HSE06 (relaxed in HSE06) + transition-state theory with r²SCAN prefactors run on oxygen vacancy in amorphous In–Ga–O (In:Ga = 3:1), 180-atom supercell, sample 6 (remark: a learned potential made the glass; not checked against measurements; corrected for the glass's own relaxation) finished: Arrhenius activation energy of the defect diffusivity (q = +2, 100–400 °C) = 1.28 eV, log10 of the diffusion prefactor in cm²/s (charge +2, 100 to 400 °C) = -0.5
DD-PBE0 + transition-state theory with r²SCAN prefactors run on interstitial H in non-crystalline InGaZnO₄, 168-atom supercell, sample 4 (remark: a learned potential made the glass; the activation energy is too high, to judge by measurements; the highest saddle's energy is only estimated) finished: Arrhenius activation energy of the defect diffusivity (q = +1, 100–400 °C) = 1.49 eV, log10 of the diffusion prefactor in cm²/s (charge +1, 100 to 400 °C) = -0.2